Within RPBE ΔSCF on r2SCAN+rVV10 geometries, a surface Ti atom (bonded to 5 N, and to N of the adsorbate; level with the adsorbate-free surface's top heavy atom) beside intact adsorbed Sn(NMe2)4 on bare TiN (100) substrate (at a coverage of 0.86/nm²) (remark: its lab check passed, but had no case like this; its calibration, in a metal, may not carry over; at best metastable, as a reacted form is lower) is found to have a Ti 2p3/2 binding energy (referenced to the Fermi level, calibrated to one measured line) of 454.92 eV. Within a mean-field microkinetic model on RPBE//rev-vdW-DF2 (worse than guessing on published processes), two-step thermal ALD cycle (MoH2Cp2 / SiH₄) depositing Mo₃Si on Si-terminated Mo₃Si(110) (doses: 10 Pa for 2 s then 100 Pa for 10 s, with 5 s purges) (remark: this model missed its lab check; growth from the precursor alone may be false; the model has no sink for the precursor's carbon, so any that stays limits growth; no growth of Mo3Si, with solid C favoured; that may be false, as this functional puts deposition too far uphill) is found to have a net Mo gain per ALD cycle at a substrate temperature of 300 °C of 0.00 atoms/nm² and a net Si gain per ALD cycle at a substrate temperature of 300 °C of 0.00 atoms/nm².